Calculations on the gas-phase oxidative addition MoCp2 + NH3 → MoH(NH2)Cp2 with PBE0-D3(BJ)//ωB97X-D3(BJ) (remark: the same calculation in ωB97M-V missed its lab check on activation energies) yield an activation enthalpy at 298 K (from separated reactants, triplet path) of 147.5 kJ/mol. Calculations on a neutral Tc atom interacting with a neutral Ag atom in vacuum (putative electronic ground state) with scalar-relativistic r2SCAN yield an energy of the next electron configuration found above the lowest (0.35 Å apart) of 0.07 eV, an energy of the next electron configuration found above the lowest (0.4 Å apart) of 0.30 eV, an energy of the next electron configuration found above the lowest (0.5 Å apart) of 0.22 eV, an energy of the next electron configuration found above the lowest (0.6 Å apart) of 0.59 eV, an energy of the next electron configuration found above the lowest (0.7 Å apart) of 0.61 eV and an energy of the next electron configuration found above the lowest (0.8 Å apart) of 0.56 eV.